DFT results

At the r²SCAN+rVV10 level, Rb3Cd2Cl7 (rubidium cadmium chloride) [I4/mmm, #139] shows a NN Cd–Cl separation of 2.56 Å and a NN Rb–Cl separation of 3.22 Å.
At the r2SCAN level, Sr2Bi2O5 (strontium bismuth oxide) [P2_1/c, #14] shows a NN Bi–O separation of 2.06 Å and a NN Sr–O separation of 2.43 Å.
According to r2SCAN, AlCr5S8 (aluminum chromium sulfide) [F-43m, #216] has a NN Al–S separation of 2.29 Å and a NN Cr–S separation of 2.36 Å.
According to r2SCAN, Ag5ScF8 [C2] has a NN Sc–F separation of 2.01 Å and a NN Ag–F separation of 2.28 Å.
At the r2SCAN level, Al2MnS3Se [P1, #1] shows a NN Al–S separation of 2.26 Å, a NN Al–Se separation of 2.38 Å and a NN Mn–S separation of 2.42 Å.
At the r2SCAN level, CN2Zr6 [P-31m, #162] shows a NN Zr–N separation of 2.28 Å and a NN Zr–C separation of 2.30 Å.
According to r²SCAN+rVV10, F2OSe [P2_1, #4] has a NN Se–O separation of 1.77 Å and a NN Se–F separation of 1.78 Å.
According to r2SCAN, CaBiO3 (calcium bismuth oxide) [R3, #146] has a NN Bi–O separation of 2.11 Å and a NN Ca–O separation of 2.27 Å.